Simulation summary

TiTaV2O6 (titanium tantalum vanadium oxide) (R3) | BEEF-vdW (remark: doubtful: it includes the strain energy of another functional's geometry) | formation energy: -2.46 eV per atom
Ba3Ga2Ge2 (Immm) | DFT-PBEsol | formation energy: -0.60 eV per atom
Ti2HfSiO8 (Pmmn) | DFT-HSE06 | computed smallest direct gap: 3.331 eV | median optical excitation energy: 8.429 eV
CuPS3 (P42/mnm) | DFT-PBEsol | directional harmonic mean hole mass ⟨1/mh*⟩⁻¹: 1.198 m₀
Mn2Co4GeSb (P4/mmm) | DFT-PBEsol | N(E) within ~0.2 eV of EF: 0.321 states/eV per atom | largest single-site spin moment (m_max): 3.319 μ_B
Ru2Co3Ni intermetallic (Pm) | DFT-r2SCAN | net magnetization: 1.09 μB/atom
HgCd2S2Te (Cm) | DFT-PBEsol | formation energy: -0.39 eV per atom
ordered Si0.5Ge0.5O2 (I-4) | DFT-HSE06 | formation energy: -2.35 eV per atom